Calculated properties

When an O atom (bonded to 2 In, 1 Ga and 1 Zn; 3.60 Å from the defect) at an O vacancy (charge 0; the missing O was bonded to 3 In and 1 Zn; nearest metals Zn at 1.8 Å, In at 1.9 Å, In at 2.1 Å, In at 2.2 Å and In at 3.6 Å) in amorphous multicomponent oxide with In, Ga and Zn cations in a mole ratio of 2:1:1 is calculated with LAK on r2SCAN geometries (remark: such values missed their lab check; a learned potential made the glass; includes a lasting rearrangement of the glass), the ¹⁷O quadrupolar coupling constant C_Q is 1.37 MHz.
We ran r2SCAN meta-GGA on an O atom (bonded to 1 In and 2 Ga at 1.83 to 2.12 Å) in low-density a-InGaZnO4 (ρ = 5.53 g/cm³) (defect-free, melt-quenched sample 5) (remark: such values missed their lab check; a learned potential made the glass) and found that its ¹⁷O quadrupolar coupling constant C_Q is 3.11 MHz and its asymmetry parameter η of the electric field gradient tensor is 0.55.
When an O atom (bonded to 2 In and 1 Ga; 1.95 Å from the defect) at interstitial H (charge +1; as a hydroxyl; nearest metals Zn at 2.5 Å, Zn at 2.5 Å, In at 2.7 Å, Zn at 2.7 Å and In at 3.0 Å) in amorphous multicomponent oxide with In, Ga and Zn cations in a mole ratio of 2:1:3 is calculated with r2SCAN meta-GGA (remark: such values missed their lab check; a learned potential made the glass), the ¹⁷O quadrupolar coupling constant C_Q is 4.55 MHz and the asymmetry parameter η of the electric field gradient tensor is 0.28.
We ran LAK on r2SCAN geometries on an O atom (bonded to 2 In and 2 Zn; 3.03 Å from the defect) at an O vacancy holding one H (charge -1; as H on metal; the missing O was bonded to 2 In and 2 Zn; nearest metals Zn at 1.8 Å, In at 2.0 Å, Zn at 2.3 Å, In at 2.7 Å and In at 3.7 Å) in amorphous multicomponent oxide with In, Ga and Zn cations in a mole ratio of 5:1:6 (remark: such values missed their lab check; a learned potential made the glass; it may ionize in a larger cell; metals trap two of the electrons, and in HSE06 such forms are almost never as stable as charge +1) and found that its ¹⁷O quadrupolar coupling constant C_Q is -1.94 MHz.
When an O atom (bonded to 1 Ga and 3 Zn; 3.12 Å from the defect) at an O vacancy holding one H (charge +1; as H on metal; the missing O was bonded to 1 Ga and 3 Zn; nearest metals Ga at 1.7 Å, Zn at 1.9 Å, Zn at 2.5 Å, Zn at 2.6 Å and Zn at 3.2 Å) in amorphous multicomponent oxide with In, Ga and Zn cations in a mole ratio of 1:1:4 is calculated with LAK on r2SCAN geometries (remark: such values missed their lab check; a learned potential made the glass; includes a lasting rearrangement of the glass), the ¹⁷O quadrupolar coupling constant C_Q is 3.04 MHz.
When an O atom (bonded to 3 Ga at 1.87 to 1.94 Å) in amorphous Ga2O3 (defect-free, quenched sample 3) is calculated with HSE06 on r2SCAN geometries (remark: such values missed their lab check; a learned potential made the glass), the ¹⁷O quadrupolar coupling constant C_Q is 6.83 MHz.
When an O atom (bonded to 3 Ga; 3.57 Å from the defect) at an O vacancy holding two H (charge +2; as one H on metal and a hydroxyl; the missing O was bonded to 1 In and 2 Ga; nearest metals Ga at 1.6 Å, Ga at 2.0 Å, In at 2.6 Å, Ga at 3.2 Å and Ga at 3.3 Å) in amorphous multicomponent oxide with In, Ga and Zn cations in a mole ratio of 1:4:1 is calculated with LAK on r2SCAN geometries (remark: such values missed their lab check; a learned potential made the glass), the ¹⁷O quadrupolar coupling constant C_Q is 3.75 MHz.
We ran LAK on r2SCAN geometries on an O atom (bonded to 3 In; 2.83 Å from the defect) at interstitial H (charge -1; as a hydroxyl; nearest metals In at 2.6 Å, In at 2.6 Å, In at 2.6 Å, In at 2.7 Å and In at 3.4 Å) in amorphous multicomponent oxide with In, Ga and Zn cations in a mole ratio of 10:1:1 (remark: such values missed their lab check; a learned potential made the glass; it may ionize in a larger cell; metals trap two of the electrons, and in HSE06 such forms are almost never as stable as charge +1) and found that its ¹⁷O quadrupolar coupling constant C_Q is 5.38 MHz.
When an O atom (bonded to 4 In at 2.11 to 2.36 Å) in amorphous In2O3 (defect-free, quenched sample 4) is calculated with HSE06 on r2SCAN geometries (remark: such values missed their lab check; a learned potential made the glass), the ¹⁷O quadrupolar coupling constant C_Q is -1.97 MHz.